First-principles data

r2SCAN meta-GGA run on a Ge dangling bond (backed by two Si and one Ge) near the interface of SiO2 on relaxed Si0.25Ge0.75(001), 0.9 Å into the Si0.25Ge0.75 from interface 1, total charge +1, reaction: Ge-H + H on an anion → bare Ge + H2 (remark: one path at one site in one model; the same calculation in HSE06 missed its lab check) finished: relative TS energy (reference: neutral dangling bond alone + H2 gas + hole at E_v of Si0.25Ge0.75) = 1.08 eV, final-state energy relative to the isolated neutral dangling bond, gas-phase H2 and a hole at the Si0.25Ge0.75 VBM = 0.56 eV